Calculated properties

## GeO2 in C2/c, temperature: 300
HSE06 results
proportion of heat-carrying phonon scattering due to 4-phonon interactions at 300 K (Peierls-Boltzmann equation, HSE06 hybrid functional): 48.0 %
phonon mean free path at 50% cumulative lattice thermal conductivity at 300 K (BTE, HSE06): 3.5 nm